First-principles data

compound & space group & functional & result \\
\hline
CsKCrO$_4$ & P2$_1$/m, no. 11 & DFT (r2SCAN) & nearest-neighbour Cr–O distance 1.64 Å; nearest-neighbour K–O distance 2.69 Å; nearest-neighbour Cs–O distance 3.15 Å \\
Ti$_5$CrSb$_2$ & I4/mcm, no. 140 & DFT (r2SCAN) & magnitude of the Sb quadrupole coupling constant 169 MHz; maximum antimony nuclear quadrupole resonance (NQR) frequency 44.9 MHz \\
EuAu2In4 & Pnma & DFT (r2SCAN) & number of electrons in occupied 5d states per Eu atom 1.8; DOS-weighted average of E − E$_F$ over occupied Eu 5d states -3.09 eV; number of electrons in occupied 4f states per Eu atom 6.9; DOS-weighted average of E − E$_F$ over occupied Eu 4f states -0.42 eV; number of electrons in occupied 5d states per Au atom 9.5; DOS-weighted average of E − E$_F$ over occupied Au 5d states -5.16 eV \\
SrPd4As2 & Cmmm & DFT (r2SCAN) & colour parameter L* 73; a* 5; CIELAB b* (+ yellow, − blue) 0.00; colour coordinate C* (CIELAB) 5 \\
Hf$_{15}$SiO$_{32}$ & P1, no. 1 & DFT (r2SCAN) & hole effective mass along a* 2.7 m₀; b-axis hole mass m$_h$,b 44 m₀ \\
HfSbH & P$\bar{6}$m2, no. 187 & DFT (r2SCAN) & effective hole mass parallel to the ab plane 0.020 m₀; hole effective mass along [001] 1.1 m₀ \\
TaNi$_9$Sb$_2$ & P4/mmm, no. 123 & DFT (r2SCAN) & ΔE$_f$ -0.17 eV per atom \\
SrRhIrSi2 & I-4m2 & DFT (r2SCAN) & ΔE$_f$ -0.98 eV per atom \\